DFT results

MACE-MPA-0 (machine-learned potential) run on Co2 Pd3 Si10 (space group I4/mmm), -1.6% (001) biaxial strain finished: cell volume per atom = 15 Å3/atom
PBEsol run on Ge2Sb2Te5 (space group Cm) finished: unit-cell edge length a = 13.34 Å, lattice constant b = 5.980 Å, unit-cell parameter c = 9.418 Å, calculated density = 6.364 g/cm³, average nearest-neighbor distance = 2.847 Å, interaxial angle β in the conventional cell = 134.5 degrees [experimental value: Ge2Sb2Te5 (phase not stated): density 6.15 g/cm³ (approximate)]
SCAN run on cubic PbTiO3, initialized in Pm-3m symmetry (remark: doubtful: it includes the strain energy of another functional's geometry) finished: total-energy difference E − E_I4/m = 15.91 meV/atom
PBE0 run on As3 Ga1 In2 (space group P63mc) (remark: doubtful: it includes the strain energy of another functional's geometry) finished: total energy with respect to the P3m1 configuration with 33% unlike-atom pairs = 0.111 meV/atom